Computed values

PBEsol run on ordered In0.75Ga0.25P0.75Sb0.25 (Pm) finished: calculated gap between filled and empty levels = 0.000 eV
HSE06 run on ordered WS1.5Se0.5 (P-3m1), Nb replacing W (next to 3 S and 3 Se), Nb doping level: 8.33% (remark: doubtful) finished: net spin moment of the cell = 0.500 μB, largest spin moment on one atom = 0.136 μB
optB86b-vdW run on ZrSnS4 (P2/m), sheet, 2 layers finished: electron affinity = 6.50 eV
PBE run on cadmium mercury beryllium telluride (CdHgBeTe3) (P3m1), (11-20) face, slab thickness = 8.9 Å finished: electron affinity = 3.98 eV
PBEsol run on lutetium sulfide (LuS) (P6_3/mmc) finished: lattice constant a = 3.605 Å, lattice constant c = 6.789 Å, density = 8.996 g/cm³, mean distance to the nearest neighbour = 2.686 Å, shortest distance between two atoms = 2.686 Å
rSCAN run on titanium hafnium niobium oxide (TiHf2NbO8) (Pmmm) (remark: doubtful: it includes the strain energy of another functional's geometry) finished: energy of formation = -3.47 eV per atom
PBE run on titanium iridium silicide (TiIrSi2) (Pmc2_1) finished: volume = 14.3 Å³ per atom
PW91 run on tungsten nitride (WN) (P6_3mc), (10-10) face, slab thickness = 7.5 Å finished: calculated band gap = 0.00 eV
rev-vdW-DF2 run on HfO2 (P42/nmc), (100) surface, 8.9 Å film finished: calculated smallest direct gap = 3.094 eV [experimental value: bulk HfO2 (phase not stated): smallest direct gap 5.9 eV]
PBE+D3 run on Hg2GeO4 (Fddd), sheet, 2 layers finished: mean electron mass = 0.65 electron masses
r2SCAN run on ordered PbS0.6Se0.2Te0.2(11-20) slab (R3m), slab thickness = 8.6 Å finished: electron affinity = 3.36 eV
WC run on Zr, slab model of the (11-20) surface, thickness ~8 Å, Sc replacing the outermost Zr atoms finished: calculated band gap = 0.00 eV
PBE run on cubic Na3SbSe4(001) slab (I-43m), slab thickness = 14.8 Å finished: ionization potential = 5.65 eV
PBE run on Ca2NF (R-3m), (11-20) surface, 7.1 Å film finished: mean distance to the nearest neighbour = 2.293 Å, distance between the film's outermost nuclei = 5.105 Å, shortest distance between two atoms = 2.265 Å
PBE+D3(BJ) run on hafnium platinum telluride (HfPtTe4) (C2/m) finished: density of states within about 0.4 eV of the Fermi level = 0.439 states/eV per atom, Drude plasma energy (mean over directions) = 2.704 eV, resistivity times mean free path, ρλ (mean over directions) = 31.77 10⁻¹⁶ Ω m²
PBE run on mullite-type Bi2Al4O9, neutral O monovacancy (site 2 of 4), 30 atoms per supercell, pure elements as reference finished: defect formation energy = 6.32 eV